{"compound": "hydroxylated m-HfO2(-111) with terminal and bridging OH coverages of 2.3 and 2.3 nm⁻²", "system": "surface Hf atom (bonded to 6 O, and to F of the adsorbate; 1.6 Å below the adsorbate-free surface's top heavy atom) beside intact adsorbed CF2, coverage 0.76 per nm²", "method": "r2SCAN on r2SCAN+rVV10 geometries", "remark": "at best metastable, as a reacted form is lower; a bond of the surface opens", "atoms-in-molecules (AIM) charge on Hf in the ground state [e]": 2.67, "net Bader charge of the core-ionized hafnium atom, core-hole charge included [e]": 2.80}